First-principles data

compound & case & method & remark & σ over samples of min E$_f$ + E$_m$ (long-range), charge +1 [eV] \\
\hline
hydrogen interstitial defect in amorphous In-Sn-Zn oxide of metal composition In:Sn:Zn = 4:1:1 & Fermi level at the conduction band minimum, against ½H2 & DD-PBE0 & a learned potential made the glass; the activation energy is too high, to judge by measurements on In-Ga-Zn oxides & 0.14 \\